Calculated properties

DFT-r2SCAN predicts that wurtzite ZnS [P6$_{3}$mc] has a unit cell dimension a of 3.806 Å and a c-axis lattice parameter of 6.245 Å. In experiments on it, a = 3.82, c = 6.26 Å (wurtzite 2H, synthetic). DFT-PBEsol gives an O dopant on a N site in ordered Sc$_{0.5}$In$_{0.5}$N [R-3m] (1 in 14) a unit cell dimension a of 3.245 Å, a c-axis lattice parameter of 15.68 Å, a doped-site bond distance d$_{avg}$, averaged over the 6 nearest neighbours of 2.339 Å and a per-atom volume change ΔV/V$_{0}$ of 0.319 %.